Calculated properties

Calculations on one He atom on free-standing monolayer 1H-MoS2 with a vacancy of one Mo and three of its S neighbours (cut from the upper face) (in its physisorption well on the upper side) with HSE06-D3(BJ) on r2SCAN+rVV10 geometries (remark: the defect has reconstructed, with an atom moved to another site) yield a calculated gap between the filled and empty levels at Γ (in a periodic sheet of 77 atoms) of 1.44 eV. With r2SCAN+rVV10, we obtain for one N2 molecule on free-standing monolayer h-BN with a ten-atom hole (two fused rings) whose 8 rim atoms each carry one H (the relaxed defect's two sides differ, and one is called the upper, in its physisorption well on the upper side on the way in) a calculated gap between the filled and empty levels at Γ (in a periodic sheet of 94 atoms) of 4.18 eV. With HSE06-D3(BJ) on r2SCAN+rVV10 geometries, we obtain for a single H atom on freestanding 1L h-BN with one V_N defect (the relaxed defect's two sides differ, and one is called the upper, where it lands from above) a calculated gap between the filled and empty levels at Γ (in a periodic sheet of 71 atoms) of 4.95 eV. With HSE06-D3(BJ) on r2SCAN+rVV10 geometries, we obtain for one O atom on free-standing monolayer h-BN, 21.8° tilt grain boundary (pentagons and heptagons, B–B bonds) (the relaxed defect's two sides differ, and one is called the upper, where it lands from below) (remark: the gap may be that of the cell's other boundary) a calculated gap between the filled and empty levels at Γ (in a periodic sheet of 96 atoms) of 4.26 eV.